First-principles data

r²SCAN+rVV10 run on bare GaAs(110), surface Ga atom (bonded to 3 As, and to N of the adsorbate; 0.4 Å below the adsorbate-free surface's top heavy atom) beside intact adsorbed pyridine, coverage 0.74 per nm² finished: bond length d(Ga-As) = 2.45 Å, bond length between surface Ga and adsorbate N = 2.09 Å